{"compound": "FeGa", "space_group": "Pm3̄m, no. 221", "method": "SevenNet-0 (machine-learned potential)", "remark": "without LO-TO splitting", "ω_max(Γ) [cm-1]": 159}
{"compound": "CuNb₂Sb₃", "space_group": "P4̄m2, no. 115", "system": "+1.5% strain applied along the [001] axis", "method": "vdW-DF2", "lowest Γ-point phonon frequency excluding acoustic modes (imaginary reported as negative) [cm-1]": 75.30}
{"compound": "BaAs₂", "space_group": "P2₁/m, no. 11", "system": "using the CaAs₂ cell parameters", "method": "DFT (PBEsol)", "remark": "doubtful: a control may not isolate what it is meant to, or may not be quite as described", "density of states N(E) averaged over approximately EF ± 0.2 eV [states/eV per atom]": 0.183}
{"compound": "M'-LuTaO₄", "space_group": "P2/c, no. 13", "method": "EV93", "calculated electronic band gap [eV]": 4.4}
{"compound": "FeMn₃B₂", "space_group": "Fmm2, no. 42", "method": "r2SCAN meta-GGA", "density [g/cm^3]": 7.900, "average nearest-neighbor distance ⟨dNN⟩ [Å]": 2.102, "a [Å]": 4.027, "b-axis lattice constant [Å]": 7.002, "c lattice constant [Å]": 7.224, "average Mn-site bond length (15 nearest neighbors) [Å]": 2.441}
{"compound": "Sr₃GeO₄", "space_group": "Amm2, no. 38", "method": "r2SCAN meta-GGA", "cell volume per atom [Å³/atom]": 16}
{"compound": "Ga₄PAsSb₂", "space_group": "R3m, no. 160", "method": "SevenNet-l3i5 (machine-learned potential)", "remark": "without LO-TO splitting", "ω_max(Γ) [cm-1]": 323}
{"compound": "Na₂PbCl₆", "space_group": "P3̄m1, no. 164", "method": "HISS+SOC", "lowest Γ-point phonon frequency excluding acoustic modes (imaginary reported as negative) [cm-1]": -66.08}